Simulation summary

1. MoSSe (P-6m2), -2.4% uniaxial strain along [1-100]: GFN1-xTB (tight binding) (remark: doubtful: it relaxed to a cell whose proportions differ from the given one's by over 8%) volume 18.7 Å³/atom